Calculated properties

[r2SCAN+rVV10] triclinic C28H30N4NiO8 (space group P-1): formation energy = -0.31 eV/atom
[r2SCAN] orthorhombic Ca8Al2Ge (space group Immm): plasma frequency = 1.67 eV, rms Fermi velocity = 3.19 ×10⁵ m/s, resistivity times mean free path = 59.5 ×10⁻¹⁶ Ω m², lowest plasma frequency = 1.39 eV, highest plasma frequency = 1.88 eV, resistivity times mean free path along best axis = 47.2 ×10⁻¹⁶ Ω m²